Calculations on SrHg2As2 (I4/mmm, tetragonal) with PET-OMat-S (machine-learned potential) yield an elastic stiffness c11 of 43.01 GPa, an elastic stiffness c12 of 31.26 GPa, an elastic stiffness c13 of 25.93 GPa, an elastic stiffness c33 of 44.72 GPa and an elastic stiffness c44 of -3.95 GPa.
With PET-OMat-S (machine-learned potential), we obtain for ZnRuP2 (R3m, rhombohedral) an elastic stiffness c11 of 108.3 GPa, an elastic stiffness c12 of 103.8 GPa, an elastic stiffness c13 of 73.24 GPa, an elastic stiffness c33 of 99.41 GPa and an elastic stiffness c44 of 0.63 GPa.
With SevenNet-l3i5 (machine-learned potential), we obtain for cuprite-type disilver oxide an elastic stiffness c11 of 70.73 GPa, an elastic stiffness c12 of 72.64 GPa and an elastic stiffness c44 of 1.12 GPa.
Calculations on Mn2V2GeSi (P4mm, tetragonal) with SevenNet-l3i5 (machine-learned potential) (remark: not the ground state) yield an elastic stiffness c11 of 86.19 GPa, an elastic stiffness c12 of 115.8 GPa, an elastic stiffness c13 of 94.80 GPa, an elastic stiffness c33 of 404.1 GPa and an elastic stiffness c44 of 64.02 GPa.
Calculations on SnZnO2 (P3m1) with SevenNet-0 (machine-learned potential) yield an elastic stiffness c11 of 81.05 GPa, an elastic stiffness c12 of 34.28 GPa, an elastic stiffness c13 of 0.85 GPa, an elastic stiffness c33 of 40.03 GPa and an elastic stiffness c44 of -27.04 GPa.
Calculations on MoPt2Ni3Si6 (P4mm, tetragonal) with SevenNet-l3i5 (machine-learned potential) yield an elastic stiffness c11 of 181.1 GPa, an elastic stiffness c12 of 191.1 GPa, an elastic stiffness c13 of 161.9 GPa, an elastic stiffness c33 of 346.4 GPa and an elastic stiffness c44 of 67.16 GPa.
In experiments on In (I4/mmm), the C11 is 44.5 GPa (single crystal, 293 K), the C12 is 40.06 GPa (tetragonal, single crystal, 300 K, adiabatic), the C13 is 41.5 GPa (body-centered tetragonal, single crystal, 298 K, adiabatic), the C33 is 44.4 GPa (single crystal, 293 K) and the C44 is 6.53 GPa (bct, single crystal, 300 K). Calculations on indium metal (I4/mmm, tetragonal) with SevenNet-l3i5 (machine-learned potential) yield an elastic stiffness c11 of 33.00 GPa, an elastic stiffness c12 of 32.29 GPa, an elastic stiffness c13 of 32.65 GPa, an elastic stiffness c33 of 37.80 GPa and an elastic stiffness c44 of -1.01 GPa.
With PET-OMat-S (machine-learned potential), we obtain for Cu2AuGa (Fm-3m, cubic) an elastic stiffness c11 of 115.1 GPa, an elastic stiffness c12 of 123.3 GPa and an elastic stiffness c44 of 36.97 GPa.